Computed values

LiPuSe2 (R-3m, rhombohedral); r2SCAN shifted to the HSE06 gap; refractive index at 589 nm (across c) 2.96; refractive index at 589 nm (along c) 2.51